Simulation summary

Compound, Space group, Method, Result
Ba2AuZn3, Fmmm, r2SCAN meta-GGA, N(E_F) with SOC 0.56 per eV per atom
MnFe2Sn3 intermetallic, "Cmmm, no. 65", r2SCAN meta-GGA, N(E_F) with SOC 0.61 per eV per atom
Sc3Mg3Pt2Au intermetallic, "P-62m, no. 189", r2SCAN meta-GGA, N(E_F) with SOC 0.80 per eV per atom
Ba2MgAu3Ga4 intermetallic, "P-4m2, no. 115", r2SCAN meta-GGA, N(E_F) with SOC 0.56 per eV per atom
RhAu5Zn6 intermetallic, "Immm, no. 71", r2SCAN meta-GGA, N(E_F) with SOC 0.33 per eV per atom
CuAu6Ge (copper gold germanide), "I4/mmm, no. 139", r2SCAN meta-GGA, N(E_F) with SOC 0.29 per eV per atom
ordered Hf0.5Zr0.5Co, "Fm-3m, no. 225", r2SCAN meta-GGA, N(E_F) with SOC 0.47 per eV per atom; cohesive energy with SOC 5.58 eV atom⁻¹
CaPtCuGa2 intermetallic, "P4/nmm, no. 129", r2SCAN meta-GGA, N(E_F) with SOC 0.40 per eV per atom
V12CrSn3, Pmmm, r2SCAN meta-GGA, N(E_F) with SOC 0.84 per eV per atom
Ta2NbW3 intermetallic, "Cmmm, no. 65", r2SCAN meta-GGA, N(E_F) with SOC 0.74 per eV per atom; cohesive energy with SOC 7.44 eV atom⁻¹
La2Rh4Ge3Sb, P-4m2, r2SCAN meta-GGA, N(E_F) with SOC 0.48 per eV per atom
InSn3Se6, P21/m, r2SCAN+rVV10, N(E_F) with SOC 0.11 per eV per atom
SrMgPt2Ga4 intermetallic, "Amm2, no. 38", r2SCAN meta-GGA, N(E_F) with SOC 0.30 per eV per atom
Ta8Rh, I4/mmm, r2SCAN meta-GGA, N(E_F) with SOC 0.84 per eV per atom; cohesive energy with SOC 7.43 eV atom⁻¹
Y5SnS5 (yttrium tin sulfide), "C2/m, no. 12", r2SCAN+rVV10, N(E_F) with SOC 0.19 per eV per atom
PtCu3Zn6 intermetallic, "P2_1/m, no. 11", r2SCAN meta-GGA, N(E_F) with SOC 0.25 per eV per atom; cohesive energy with SOC 2.75 eV atom⁻¹
ordered Mg0.5Zn0.5Au, "P6_3/mmc, no. 194", r2SCAN meta-GGA, N(E_F) with SOC 0.34 per eV per atom
HfNiPtZn, I-4m2, r2SCAN meta-GGA, N(E_F) with SOC 0.30 per eV per atom; cohesive energy with SOC 4.99 eV atom⁻¹
Fe2Pt9Zn, P4/mmm, r2SCAN meta-GGA, N(E_F) with SOC 0.78 per eV per atom; cohesive energy with SOC 5.06 eV atom⁻¹
NbPd2Pt intermetallic, "I4/mmm, no. 139", r2SCAN meta-GGA, N(E_F) with SOC 0.50 per eV per atom
MgZr4C2Bi, P-6m2, r2SCAN meta-GGA, N(E_F) with SOC 0.53 per eV per atom
Ca2Pd4Ga3Sn, P-4m2, r2SCAN meta-GGA, N(E_F) with SOC 0.47 per eV per atom
ordered SrPt2In1.5Ga0.5, "P-4m2, no. 115", r2SCAN meta-GGA, N(E_F) with SOC 0.45 per eV per atom
Rh3PtGa intermetallic, "C2/c, no. 15", r2SCAN meta-GGA, N(E_F) with SOC 1.11 per eV per atom